Simulation summary

[PBEsol+D3] Te2P2Se (space group R-3m): incompressibility = 52 GPa